{"compound": "CeCuGeH", "space_group": "P-3m1", "method": "r²SCAN", "Ce 5d partial density of states at the Fermi level per eV per Ce atom": 0.34, "Ce 4f partial density of states at the Fermi level per eV per Ce atom": 1.77, "Cu 3d partial density of states at the Fermi level per eV per Cu atom": 0.097, "Ge 4s partial density of states at the Fermi level per eV per Ge atom": 0.007, "Ge 4p partial density of states at the Fermi level per eV per Ge atom": 0.28, "H 1s partial density of states at the Fermi level per eV per H atom": 0.027}
{"compound": "Y5Ir2Ag2", "space_group": "Cmce", "method": "r²SCAN", "Y 4d partial density of states at the Fermi level per eV per Y atom": 1.05, "Ir 5d partial density of states at the Fermi level per eV per Ir atom": 0.27, "Ag 4d partial density of states at the Fermi level per eV per Ag atom": 0.052}
{"compound": "Gd5Si3C", "space_group": "P63/mcm", "method": "r²SCAN", "Gd 5d partial density of states at the Fermi level per eV per Gd atom": 0.57, "Gd 4f partial density of states at the Fermi level per eV per Gd atom": 0.038, "Si 3p partial density of states at the Fermi level per eV per Si atom": 0.58, "C 2p partial density of states at the Fermi level per eV per C atom": 0.52}
{"compound": "Na3AgGe", "space_group": "Cmcm", "method": "r²SCAN", "Ag 4d partial density of states at the Fermi level per eV per Ag atom": 0.018, "Ge 4s partial density of states at the Fermi level per eV per Ge atom": 0.007, "Ge 4p partial density of states at the Fermi level per eV per Ge atom": 0.28}
{"compound": "La3Ga3Al2", "space_group": "Cmcm", "method": "r²SCAN", "La 5d partial density of states at the Fermi level per eV per La atom": 0.92, "La 4f partial density of states at the Fermi level per eV per La atom": 0.064, "Ga 4s partial density of states at the Fermi level per eV per Ga atom": 0.016, "Ga 4p partial density of states at the Fermi level per eV per Ga atom": 0.29, "Al 3p partial density of states at the Fermi level per eV per Al atom": 0.28}
{"compound": "BaBi4O6Cl2", "space_group": "I4/mmm", "method": "r²SCAN+rVV10", "Ba 5d partial density of states at the Fermi level per eV per Ba atom": 0.013, "Bi 6s partial density of states at the Fermi level per eV per Bi atom": 0.002, "Bi 6p partial density of states at the Fermi level per eV per Bi atom": 0.028, "O 2p partial density of states at the Fermi level per eV per O atom": 0.14, "Cl 3p partial density of states at the Fermi level per eV per Cl atom": 0.002}
{"compound": "MgAu8Sn2", "space_group": "Immm", "method": "r²SCAN", "Au 5d partial density of states at the Fermi level per eV per Au atom": 0.077, "Sn 5s partial density of states at the Fermi level per eV per Sn atom": 0.081, "Sn 5p partial density of states at the Fermi level per eV per Sn atom": 0.46}
{"compound": "Y4Bi2PSe", "space_group": "P2/m", "method": "r²SCAN+rVV10", "Y 4d partial density of states at the Fermi level per eV per Y atom": 0.43, "Bi 6s partial density of states at the Fermi level per eV per Bi atom": 0.002, "Bi 6p partial density of states at the Fermi level per eV per Bi atom": 0.11, "P 3p partial density of states at the Fermi level per eV per P atom": 0.057, "Se 4p partial density of states at the Fermi level per eV per Se atom": 0.046}